First-principles data

BEEF-vdW gives Na2MnGeO4 [Pc] a maximum site-projected spin moment of 4.392 μ_B.
HSE06 predicts that manganese incorporated on the nickel sublattice in double perovskite Ca2NiWO6 (1 in 4) has a ΔE_sub of -0.85 eV.
PET-OMAD-S (machine-learned potential) predicts that the (11-20) surface of CdAlSbSe [R3m] (6.5 Å film) has a surface formation energy of 0.46 J m⁻².
optB88-vdW gives a neutral rubidium vacancy in RbMg4Sb3 [R-3m] (32-atom cell, from the pure elements) (remark: doubtful: it includes the strain energy of another functional's geometry) a formation energy of 2.53 eV.
PBEsol predicts that a neutral Au-on-Pd antisite in Pd3Au3Ag [P63/m] (28-atom cell) (remark: doubtful: the average over energy may be far from the value at the Fermi level itself, and can even change the other way) has a density of states N(E) averaged over approximately E_F ± 0.4 eV of 0.623 states/eV per atom.
r2SCAN+rVV10 predicts that the (100) facet of lithium stannate (Li2SnO3) [Cmc21] (15.1 Å film) has an ionization potential (IP) of 6.54 eV.
HSE06 predicts that YbGa2Al2 [I4/mmm] has a density of states N(E) averaged over approximately E_F ± 0.2 eV of 0.255 states/eV per atom.
r2SCAN+D3(BJ) predicts that a freestanding sheet of NbWS2Te2 [Cm] (2 layers) has an average distance from each atom to its closest neighbor of 2.521 angstrom, a vertical distance between the top and bottom atoms of 10.86 angstrom and a mean interlayer d-spacing of 6.910 angstrom.
SOGGA predicts that TiCo8 [I4/mmm] has a net magnetic moment μ of 1.16 Bohr magnetons per atom.
HSE06+D3 gives a freestanding sheet of Hf2TiSe6 [P-31m] (2 layers) an average distance from each atom to its closest neighbor of 2.586 angstrom, a vertical distance between the top and bottom atoms of 9.409 angstrom and a mean interlayer d-spacing of 6.324 angstrom.
HSE06 predicts that a neutral Hf vacancy (site 3 of 3) in Hf3Zr2VN6 [P4mm] (48-atom cell) (remark: not the ground state) has a maximum site-projected spin moment of 2.053 μ_B.
optPBE-vdW gives the (11-20) facet of NaLuPo2 [R-3m] (8.8 Å film) a conduction band minimum below the vacuum level of 3.56 eV.
PBEsol predicts that a neutral native sulfur interstitial in BaCu3S3 [Pm-3n] (28-atom cell) has a density of states N(E) averaged over approximately E_F ± 0.4 eV of 0.366 states/eV per atom.
vdW-DF-C09 gives the (11-20) facet of BaLaNi2As2 [P-3m1] (4.1 Å film) (remark: doubtful) an E_vac − E_F of 3.15 eV.
PBEsol gives zirconium incorporated on the tungsten sublattice in W3Ru [Pm-3n] (1 in 24) a density of states N(E) averaged over approximately E_F ± 0.4 eV of 0.937 states/eV per atom.
PBEsol predicts that the (001) facet of Ti6CrGa5 [Immm] (6.0 Å film) (remark: doubtful) has a net magnetic moment μ of 0.02 Bohr magnetons per atom.
PBEsol predicts that Ge5S2SeTe2 [Cm] has a formation energy per atom of -0.16 eV/atom.
r2SCAN gives HfTi3Zr4O4 [P3m1] an incompressibility of 178 GPa.
PBEsol predicts that a freestanding sheet of VTe5 [Cmcm] (1 layer) (remark: doubtful) has a spin polarization around the Fermi energy of 54.80 %.
r2SCAN+SOC gives the (001) facet of PtCu [I41/amd] (9.5 Å film) a calculated bandgap of 0.00 eV.
MACE-MPA-0 (machine-learned potential) gives BaRhPd2Ga4 [R-3m] an average volume per atom of 19.9 Å3/atom.
MACE-MPA-0 (machine-learned potential) gives the (11-20) facet of In2Ga2AsSb3 [P3m1] (6.6 Å film) a surface formation energy of 0.31 J m⁻².
HSE06 gives MgZn3Se2Te2 [Cm] a calculated largest gap near E_F of 1.480 eV and a calculated energy of the lowest unoccupied state relative to the highest occupied state of 1.480 eV.
r2SCAN gives lithium incorporated on the vanadium sublattice (12-fold site) in V5Se4 [I4/m] (1 in 15) a ΔE_sub of 0.90 eV.